DFT results

transition-state theory on optB88-vdW//r²SCAN+rVV10 gives the reaction [C2H6N]* + Ru(EtCp)2 → EtCp* + [C2H6N]Ru(EtCp) (Ru(EtCp)2 = bis(ethylcyclopentadienyl)ruthenium) at a full inhibitor layer of (dimethylamino)trimethylsilane (bound by SiMe3(NMe2) → SiC3H9* + C2H6N*; 0.8 per nm²) on bare amorphous HfO2 substrate (A = 1.19 nm², P = 10 Pa) (remark: not checked against measurements; an unconfirmed saddle; one patch of a glass that a learned potential made; with estimated vibrations) an activation energy of the reaction from the adsorbed state, from the local Arrhenius slope at 250 °C of 3.56 eV, a log k (base 10, k in s⁻¹) for the surface reaction from the adsorbed state at 250 °C of -20.4 and a log10 of the fraction of impinging molecules that react at 250 °C of -27.2.